PET-OMat-S (machine-learned potential) predicts that NiCrTe2 (R3m) has a V/N of 26.0 A^3/atom.
vdW-DF-cx predicts that PtLiF6 (R-3) has a V/N of 12.3 A^3/atom.
DFT (PBEsol) gives HfZrCN (P2/m) (P2/m order with 25% unlike pairs) a V/N of 12.1 A^3/atom.
DFT (LDA) predicts that SnZrS2Se2 (Cm) has a V/N of 23.0 A^3/atom.
DFT (PBEsol) gives Rh2CeP2 (P4/nmm) a V/N of 15.9 A^3/atom.
PET-OMat-S (machine-learned potential) gives ordered W0.125Mo0.875N (P-6m2) (+1.6% biaxial strain in the (0001) plane) a V/N of 10.4 A^3/atom.
PBE+D3(BJ) predicts that Mo3NbSe8 (Pmm2) (-0.75% biaxial strain in the (001) plane) has a V/N of 19.7 A^3/atom.
DFT (r2SCAN) gives InScY2N4 (Cmme) a V/N of 13.4 A^3/atom.
EAM (force field) predicts that NiCoFe2 (P4/mmm) (remark: doubtful: it relaxed to a cell whose proportions differ from the given one's by over 8%) has a V/N of 11.5 A^3/atom.
DFT (PBE) gives Zr2HfO6 (P-3m1) a V/N of 11.1 A^3/atom.
DFT (PBEsol) gives Mo4Ta3Ti (Cmm2) (-0.5% biaxial strain in the (010) plane) a V/N of 16.1 A^3/atom.
SevenNet-0 (machine-learned potential) gives V2Ti4CN (P-3m1) a V/N of 13.3 A^3/atom.